Simulation summary

We ran Boltzmann equation in the hybrid HSE06 on SrGaN (P4/nmm) (remark: without scattering by electrons; metallic, and in good metals electrons carry most of the heat; the lattice part leaves out scattering by electrons, so may be too high) and found that its electronic thermal conductivity at 300 K from the Wiedemann–Franz law (PBEsol) is 26.00 W/m-K, its maximum-to-minimum directional phonon thermal conductivity ratio at 300 K from HSE06 is 2.01, its lowest principal lattice thermal conductivity κ$_{lat}$ at T = 300 K with the HSE06 hybrid functional is 1.61 W/m-K and its direction-averaged lattice thermal conductivity κ$_{lat}$ at 300 K from the HSE06 phonon BTE is 2.70 W/m-K.
When Ge3Te4 (R-3m) is calculated with r2SCAN+rVV10 (remark: without scattering by electrons; metallic, and in good metals electrons carry most of the heat; the lattice part leaves out scattering by electrons, so may be too high), the electronic thermal conductivity at 300 K from the Wiedemann–Franz law (r2SCAN) is 10.00 W/m-K and the c-axis lattice thermal conductivity at 300 K from the Boltzmann transport equation with r2SCAN is 0.56 W/m-K.
When Hf$_2$AlN MAX phase is calculated with DFT-r2SCAN (remark: without scattering by electrons; metallic, and in good metals electrons carry most of the heat; the lattice part leaves out scattering by electrons, so may be too high), the electronic thermal conductivity LσT at 300 K (Wiedemann–Franz) is 40.00 W/m-K, the phononic thermal conductivity κ$_{ph}$ parallel to the crystallographic a axis at 300 K from the BTE at the r2SCAN level is 28.05 W/m-K, the phonon thermal conductivity along b at 300 K from r²SCAN Boltzmann transport calculations is 28.05 W/m-K, the c-axis lattice thermal conductivity at 300 K from the Boltzmann transport equation with r2SCAN is 16.17 W/m-K, the isotopically pure average lattice thermal conductivity at 300 K (r2SCAN, BTE) is 25.06 W/m-K and the largest principal value of the lattice thermal conductivity tensor at 300 K calculated with the r²SCAN functional is 28.05 W/m-K.
When ZrTe$_4$ (P4/mcc) is calculated with Boltzmann equation in r2SCAN+rVV10 (remark: without scattering by electrons; metallic, and in good metals electrons carry most of the heat; the lattice part leaves out scattering by electrons, so may be too high), the electronic thermal conductivity at 300 K from the Wiedemann–Franz law (r2SCAN) is 8.10 W/m-K, the r2SCAN Boltzmann-transport lattice thermal conductivity anisotropy (highest/lowest direction) at 300 K is 1.64, the 300 K lattice thermal conductivity (LTC) in the lowest-κ direction from r2SCAN Boltzmann transport calculations is 3.83 W/m-K and the isotropic average of the lattice thermal conductivity tensor at 300 K (Boltzmann transport, r2SCAN meta-GGA) is 4.64 W/m-K.
We ran Boltzmann equation in r2SCAN on Y$_3$InN$_2$ (P6$_3$/mmc) (remark: without scattering by electrons; metallic, and in good metals electrons carry most of the heat; the lattice part leaves out scattering by electrons, so may be too high) and found that its electronic thermal conductivity at 300 K from the Wiedemann–Franz law (PBEsol) is 27.00 W/m-K, its lattice thermal conductivity anisotropy κ$_{max}$/κ$_{min}$ at 300 K (r2SCAN) is 1.85, its smallest principal value of the lattice thermal conductivity tensor at 300 K calculated with the r²SCAN functional is 3.23 W/m-K and its isotropic average of the lattice thermal conductivity tensor at 300 K (Boltzmann transport, r2SCAN meta-GGA) is 5.06 W/m-K.
When Sc$_3$AgS (Pnma) is calculated with Boltzmann equation in the hybrid HSE06 (remark: without scattering by electrons; metallic, and in good metals electrons carry most of the heat; the lattice part leaves out scattering by electrons, so may be too high), the electronic thermal conductivity at 300 K from the Wiedemann–Franz law (r2SCAN) is 7.60 W/m-K, the maximum-to-minimum directional phonon thermal conductivity ratio at 300 K from HSE06 is 1.92, the lowest principal lattice thermal conductivity κ$_{lat}$ at T = 300 K with the HSE06 hybrid functional is 2.19 W/m-K and the direction-averaged lattice thermal conductivity κ$_{lat}$ at 300 K from the HSE06 phonon BTE is 3.06 W/m-K.
We ran DFT-r2SCAN on W$_3$Si$_4$ (I4/mmm) (remark: metallic, and in good metals electrons carry most of the heat) and found that its electronic thermal conductivity LσT at 300 K (Wiedemann–Franz) is 37.00 W/m-K, its Debye velocity v$_D$ is 4.50 km s⁻¹, its maximum sound velocity over all directions is 6.99 km s⁻¹, its lowest elastic wave velocity along any direction is 3.34 km s⁻¹, its polycrystalline acoustic impedance is 76.2 MRayl and its Cahill minimum thermal conductivity κ$_{min}$ at 300 K is 1.19 W/m-K.
We ran Boltzmann equation in r2SCAN on Sc$_2$SiTe (R$\bar{3}$m) (remark: without scattering by electrons; metallic, and in good metals electrons carry most of the heat; the lattice part leaves out scattering by electrons, so may be too high) and found that its electronic thermal conductivity at 300 K from the Wiedemann–Franz law (r2SCAN) is 34.00 W/m-K, its r2SCAN Boltzmann-transport lattice thermal conductivity anisotropy (highest/lowest direction) at 300 K is 1.03, its 300 K lattice thermal conductivity (LTC) in the lowest-κ direction from r2SCAN Boltzmann transport calculations is 8.75 W/m-K and its average lattice thermal conductivity at 300 K (r2SCAN) is 8.94 W/m-K.
We ran DFT-HSE06 on Mg$_2$InN (P6$_3$/mmc) (remark: without scattering by electrons; metallic, and in good metals electrons carry most of the heat; the lattice part leaves out scattering by electrons, so may be too high) and found that its electronic thermal conductivity at 300 K from the Wiedemann–Franz law (r2SCAN) is 18.00 W/m-K, its lattice thermal conductivity along the a axis at 300 K from the Boltzmann transport equation with HSE06 is 9.59 W/m-K, its κ$_{lat}$ along the b axis at 300 K from the phonon Boltzmann equation in HSE06 is 9.59 W/m-K, its phonon thermal conductivity along c at 300 K from Boltzmann transport calculations with the HSE06 hybrid functional is 1.97 W/m-K, its isotropic average of κ$_l$ at 300 K in the absence of isotopic disorder (HSE06 Boltzmann transport calculation) is 7.42 W/m-K and its lattice contribution to the thermal conductivity at 300 K, maximum over all directions (Boltzmann transport, HSE06) is 9.59 W/m-K.
We ran DFT-HSE06 on LaCoPO (P4/nmm) (remark: without scattering by electrons or spins, k-mesh untested; metallic, and in good metals electrons carry most of the heat; the lattice part leaves out scattering by electrons, so may be too high) and found that its electronic thermal conductivity at 300 K from the Wiedemann–Franz law (PBEsol) is 26.00 W/m-K, its lattice thermal conductivity along the a axis at 300 K from the Boltzmann transport equation with HSE06 is 22.82 W/m-K, its κ$_{lat}$ along the b axis at 300 K from the phonon Boltzmann equation in HSE06 is 22.82 W/m-K, its phonon thermal conductivity along c at 300 K from Boltzmann transport calculations with the HSE06 hybrid functional is 5.60 W/m-K, its isotropic average of κ$_l$ at 300 K in the absence of isotopic disorder (HSE06 Boltzmann transport calculation) is 17.09 W/m-K and its lattice contribution to the thermal conductivity at 300 K, maximum over all directions (Boltzmann transport, HSE06) is 22.82 W/m-K.
We ran Boltzmann equation in the hybrid HSE06 on Sc$_3$GeN$_2$ (P6$_3$/mmc) (remark: without scattering by electrons; metallic, and in good metals electrons carry most of the heat; the lattice part leaves out scattering by electrons, so may be too high) and found that its electronic thermal conductivity at 300 K from the Wiedemann–Franz law (r2SCAN) is 22.00 W/m-K, its lattice thermal conductivity anisotropy ratio κ$_{max}$/κ$_{min}$ at 300 K (BTE, HSE06) is 1.37, its smallest principal value of the HSE06 BTE lattice thermal conductivity tensor at 300 K is 6.89 W/m-K and its κ$_l$,avg (HSE06, T = 300 K) is 8.57 W/m-K.
When TiMoN$_2$ (Pmmn) is calculated with Boltzmann equation in r2SCAN (remark: without scattering by electrons; metallic, and in good metals electrons carry most of the heat; the lattice part leaves out scattering by electrons, so may be too high), the electronic thermal conductivity at 300 K from the Wiedemann–Franz law (r2SCAN) is 28.00 W/m-K, the r2SCAN Boltzmann-transport lattice thermal conductivity anisotropy (highest/lowest direction) at 300 K is 1.54, the 300 K lattice thermal conductivity (LTC) in the lowest-κ direction from r2SCAN Boltzmann transport calculations is 42.64 W/m-K, the isotropic average of the lattice thermal conductivity tensor at 300 K (Boltzmann transport, r2SCAN meta-GGA) is 54.23 W/m-K and the r2SCAN orientationally averaged lattice thermal conductivity κ$_{lat}$ for 20 nm grains at 300 K is 12.35 W/m-K.
When La3GdO (Pm-3m) is calculated with Boltzmann equation in r2SCAN (remark: without scattering by electrons or spins; metallic, and in good metals electrons carry most of the heat; the lattice part leaves out scattering by electrons, so may be too high), the electronic thermal conductivity at 300 K from the Wiedemann–Franz law (PBEsol) is 16.00 W/m-K, the r2SCAN Boltzmann-transport lattice thermal conductivity anisotropy (highest/lowest direction) at 300 K is 1.00, the 300 K lattice thermal conductivity (LTC) in the lowest-κ direction from r2SCAN Boltzmann transport calculations is 7.14 W/m-K and the average lattice thermal conductivity at 300 K (r2SCAN) is 7.1 W/m-K.
We ran Boltzmann equation in r2SCAN on Y$_4$InN$_3$ (P6$_3$/mmc) (remark: without scattering by electrons; metallic, and in good metals electrons carry most of the heat; the lattice part leaves out scattering by electrons, so may be too high) and found that its electronic thermal conductivity at 300 K from the Wiedemann–Franz law (r2SCAN) is 25.00 W/m-K, its lattice thermal conductivity anisotropy κ$_{max}$/κ$_{min}$ at 300 K (r2SCAN) is 2.26, its smallest principal value of the lattice thermal conductivity tensor at 300 K calculated with the r²SCAN functional is 3.46 W/m-K and its isotropic average of the lattice thermal conductivity tensor at 300 K (Boltzmann transport, r2SCAN meta-GGA) is 6.37 W/m-K.
We ran DFT-r2SCAN on LaRh$_2$P$_2$ (P4/nmm) (remark: metallic, and in good metals electrons carry most of the heat) and found that its electronic thermal conductivity LσT at 300 K (Wiedemann–Franz) is 13.00 W/m-K, its Debye velocity v$_D$ is 3.40 km s⁻¹, its maximum sound velocity over all directions is 5.86 km s⁻¹, its lowest elastic wave velocity along any direction is 2.81 km s⁻¹, its polycrystalline acoustic impedance is 45.5 MRayl and its Cahill minimum thermal conductivity κ$_{min}$ at 300 K is 0.88 W/m-K.
When Hf$_2$InN (P6$_3$/mmc) is calculated with Boltzmann equation in r2SCAN (remark: without scattering by electrons; metallic, and in good metals electrons carry most of the heat; the lattice part leaves out scattering by electrons, so may be too high), the electronic thermal conductivity at 300 K from the Wiedemann–Franz law (r2SCAN) is 31.00 W/m-K, the r2SCAN Boltzmann-transport lattice thermal conductivity anisotropy (highest/lowest direction) at 300 K is 1.91, the 300 K lattice thermal conductivity (LTC) in the lowest-κ direction from r2SCAN Boltzmann transport calculations is 11.31 W/m-K, the isotropic average of the lattice thermal conductivity tensor at 300 K (Boltzmann transport, r2SCAN meta-GGA) is 18.15 W/m-K and the r2SCAN orientationally averaged lattice thermal conductivity κ$_{lat}$ for 20 nm grains at 300 K is 6.02 W/m-K.
When BiCu$_3$Se$_4$ (I$\bar{4}$2m) is calculated with DFT-r2SCAN (remark: without scattering by electrons; metallic, and in good metals electrons carry most of the heat; the lattice part leaves out scattering by electrons, so may be too high), the electronic thermal conductivity LσT at 300 K (Wiedemann–Franz) is 11.00 W/m-K, the phononic thermal conductivity κ$_{ph}$ parallel to the crystallographic a axis at 300 K from the BTE at the r2SCAN level is 2.67 W/m-K, the phonon thermal conductivity along b at 300 K from r²SCAN Boltzmann transport calculations is 2.67 W/m-K, the c-axis lattice thermal conductivity at 300 K from the Boltzmann transport equation with r2SCAN is 1.91 W/m-K, the isotopically pure average lattice thermal conductivity at 300 K (r2SCAN, BTE) is 2.43 W/m-K and the largest principal value of the r2SCAN BTE lattice thermal conductivity tensor at 300 K is 2.67 W/m-K.
When Ba$_3$Nb$_2$O$_7$ (I4/mmm) is calculated with DFT-r2SCAN (remark: metallic, and in good metals electrons carry most of the heat), the electronic thermal conductivity LσT at 300 K (Wiedemann–Franz) is 36.00 W/m-K, the Debye velocity v$_D$ is 3.63 km s⁻¹, the maximum sound velocity over all directions is 6.58 km s⁻¹, the lowest elastic wave velocity along any direction is 2.83 km s⁻¹, the polycrystalline acoustic impedance is 39.1 MRayl and the Cahill minimum thermal conductivity κ$_{min}$ at 300 K is 0.99 W/m-K.
We ran DFT-r2SCAN on CaF2-type PtGa$_2$ (remark: without scattering by electrons; metallic, and in good metals electrons carry most of the heat; the lattice part leaves out scattering by electrons, so may be too high) and found that its electronic thermal conductivity LσT at 300 K (Wiedemann–Franz) is 67.00 W/m-K, its phononic thermal conductivity κ$_{ph}$ parallel to the crystallographic a axis at 300 K from the BTE at the r2SCAN level is 4.60 W/m-K, its phonon thermal conductivity along b at 300 K from r²SCAN Boltzmann transport calculations is 4.60 W/m-K, its c-axis lattice thermal conductivity at 300 K from the Boltzmann transport equation with r2SCAN is 4.60 W/m-K, its isotopically pure average lattice thermal conductivity at 300 K (r2SCAN, BTE) is 4.63 W/m-K and its largest principal value of the r2SCAN BTE lattice thermal conductivity tensor at 300 K is 4.60 W/m-K.
When CuPdS$_2$ (Pmna) is calculated with Boltzmann equation in r2SCAN (remark: without scattering by electrons; metallic, and in good metals electrons carry most of the heat; the lattice part leaves out scattering by electrons, so may be too high), the electronic thermal conductivity at 300 K from the Wiedemann–Franz law (r2SCAN) is 24.00 W/m-K, the r2SCAN Boltzmann-transport lattice thermal conductivity anisotropy (highest/lowest direction) at 300 K is 1.39, the 300 K lattice thermal conductivity (LTC) in the lowest-κ direction from r2SCAN Boltzmann transport calculations is 15.62 W/m-K and the isotropic average of the lattice thermal conductivity tensor at 300 K (Boltzmann transport, r2SCAN meta-GGA) is 18.36 W/m-K.
When Sc$_2$GeTe (R$\bar{3}$m) is calculated with DFT-r2SCAN (remark: without scattering by electrons; metallic, and in good metals electrons carry most of the heat; the lattice part leaves out scattering by electrons, so may be too high), the electronic thermal conductivity at 300 K from the Wiedemann–Franz law (PBEsol) is 37.00 W/m-K, the phononic thermal conductivity κ$_{ph}$ parallel to the crystallographic a axis at 300 K from the BTE at the r2SCAN level is 9.09 W/m-K, the phonon thermal conductivity along b at 300 K from r²SCAN Boltzmann transport calculations is 9.09 W/m-K, the c-axis lattice thermal conductivity at 300 K from the Boltzmann transport equation with r2SCAN is 8.98 W/m-K, the isotopically pure average lattice thermal conductivity at 300 K (r2SCAN, BTE) is 9.48 W/m-K and the largest principal value of the r2SCAN BTE lattice thermal conductivity tensor at 300 K is 9.09 W/m-K.
We ran Boltzmann equation in r2SCAN on HfTiInN (P-3m1) (remark: without scattering by electrons; metallic, and in good metals electrons carry most of the heat; the lattice part leaves out scattering by electrons, so may be too high) and found that its electronic thermal conductivity at 300 K from the Wiedemann–Franz law (r2SCAN) is 21.00 W/m-K, its lattice thermal conductivity anisotropy κ$_{max}$/κ$_{min}$ at 300 K (r2SCAN) is 4.12, its smallest principal value of the lattice thermal conductivity tensor at 300 K calculated with the r²SCAN functional is 4.57 W/m-K and its isotropic average of the lattice thermal conductivity tensor at 300 K (Boltzmann transport, r2SCAN meta-GGA) is 14.06 W/m-K.
When BiIn$_3$Te$_2$ (I4/mmm) is calculated with Boltzmann equation in r2SCAN+rVV10 (remark: without scattering by electrons; metallic, and in good metals electrons carry most of the heat; the lattice part leaves out scattering by electrons, so may be too high), the electronic thermal conductivity at 300 K from the Wiedemann–Franz law (r2SCAN) is 30.00 W/m-K, the r2SCAN Boltzmann-transport lattice thermal conductivity anisotropy (highest/lowest direction) at 300 K is 2.57, the 300 K lattice thermal conductivity (LTC) in the lowest-κ direction from r2SCAN Boltzmann transport calculations is 1.10 W/m-K, the isotropic average of the lattice thermal conductivity tensor at 300 K (Boltzmann transport, r2SCAN meta-GGA) is 2.24 W/m-K and the mean phonon thermal conductivity κ$_{ph}$ at 300 K and 20 nm grain size calculated using r2SCAN with van der Waals corrections is 1.44 W/m-K.
We ran DFT-r2SCAN on Cu3GaS4 (I-42m) (remark: without scattering by electrons; metallic, and in good metals electrons carry most of the heat; the lattice part leaves out scattering by electrons, so may be too high) and found that its electronic thermal conductivity LσT at 300 K (Wiedemann–Franz) is 26.00 W/m-K, its phononic thermal conductivity κ$_{ph}$ parallel to the crystallographic a axis at 300 K from the BTE at the r2SCAN level is 20.91 W/m-K, its phonon thermal conductivity along b at 300 K from r²SCAN Boltzmann transport calculations is 20.91 W/m-K, its c-axis lattice thermal conductivity at 300 K from the Boltzmann transport equation with r2SCAN is 22.43 W/m-K, its isotopically pure average lattice thermal conductivity at 300 K (r2SCAN, BTE) is 21.80 W/m-K and its largest principal value of the r2SCAN BTE lattice thermal conductivity tensor at 300 K is 22.43 W/m-K.